DFT results

Q: What does r²SCAN+U give for MgNiCo2O6 (P-1)?
A: The m*_DOS (electrons) is 8.8 m_0, the electron effective density of states (Nc) at room temperature is 6.5e+20 per cm³, the E(next same-spin CB) − E(lowest CB) is 0.05 eV, the hole mass is 5.1 m_0, the hole density-of-states effective mass is 7.3 m_0 and the 300 K effective density of valence-band states N_V is 5e+20 per cm³.

Task: estimate the r2SCAN result for V4WCr5 (P4/mmm).
Answer: abs(m_spin) on V (SOC) 0.96 Bohr magnetons

Task: estimate the r2SCAN result for Ca3Cu4Ge4 (Immm).
Answer: CIELAB lightness L* 66, color coordinate a* 3, yellowness (b*) -7 and CIELAB chroma 8

Q: What does r²SCAN+U give for CuCdF4 (I4/mcm)?
A: The average QTAIM charge of Cu is 1.42 e, the average QTAIM charge of Cd is 1.55 e and the average QTAIM charge of F is -0.74 e.

Q: What does r²SCAN+rVV10 shifted to the HSE06 gap give for Cs2Sc2PaS6 (C2/m)?
A: The index of refraction along b at a wavelength of 589 nm is 2.06, the refractive index n at 5° from [100] (λ = 589 nm) is 2.11 and the n (λ = 589 nm, E nearly ⊥ ab) is 2.12.

Task: estimate the r²SCAN+U result for Cs2NpBr6 (Fm-3m).
Answer: D_calc 4.65 g cm⁻³

Q: What does r2SCAN give for PuFeC2 (P4/nmm)?
A: The mean Pu Bader volume is 16.9 Å³, the mean Fe Bader volume is 10.4 Å³ and the mean C Bader volume is 10.0 Å³.

Q: What does r²SCAN+rVV10 give for C18H16N2S2 (P21/c)?
A: The E_above_hull is 191 meV/atom, the E_coh per atom is 5.04 eV/atom and the D_calc is 1.48 g cm⁻³.